Formula	Space group	Case	Theory	Remark	N↑ − N↓ in the atom's Voronoi cell [electrons]
polar orthorhombic HfO2	Pca2_1	nearest-neighbor H(i)–N(O) pair, charge -1, spin 1/2, on the O site with 3 Hf at a mean 2.10 Å, about C1 symmetry, nucleus: Hf with 6 O at 2.03 to 2.25 Å and 1 N at 2.17 Å, 3.53 Å from the atom with the most spin	DD-PBE0 on HSE06 geometries	this charge is never the stable one; the electron may be partly the host's own	0.004
4H-SiC	-	point defect Ru(Si), 4H polytype, charge +1, spin 1/2, on the hexagonal site of Si, about C1 symmetry, nucleus: Si with 4 C at 1.88 to 1.91 Å, 3.1 Å from the atom with the most spin	DD-PBE0 on HSE06 geometries	sensitive to the k-mesh	0.019
diamond cubic Si	Fd-3m	Pt on Si's site next to S on Si's site, charge -1, spin 1/2, about Cs symmetry, nucleus: Si with 1 S at 2.20 Å and 3 Si at 2.32 to 2.39 Å, 3.73 Å from the atom with the most spin, mean of 2 alike	PBEsol on HSE06 geometries	this charge is never the stable one	0.011
HfZrO4	Pc	Al on Zr's site next to interstitial H, polar orthorhombic phase, Hf and Zr in alternate (001) planes, charge -1, spin 1/2, about C1 symmetry, nucleus: Hf with 7 O at 2.05 to 2.27 Å, 3.28 Å from the atom with the most spin	PBEsol on HSE06 geometries	this charge is never the stable one	0.113